Computed values

amorphous InGaZnO4, O atom (bonded to 2 In and 1 Zn; 2.72 Å from the defect) at interstitial H (charge -1; as H on metal; nearest metals Zn at 1.7 Å, Ga at 1.9 Å, In at 3.0 Å, In at 3.3 Å and Zn at 3.4 Å) | r2SCAN (remark: such values missed their lab check; a learned potential made the glass; usually not the lowest form at this charge) | ¹⁷O C_Q: 4.54 MHz | EFG asymmetry parameter η: 0.55